| Crystal | Space group | Theory | Theoretical band gap [eV] |
|---|---|---|---|
| monoclinic Ba2GeSe2S2 | P2_1/m | GW (G0W0@HSE06) | 3.5 |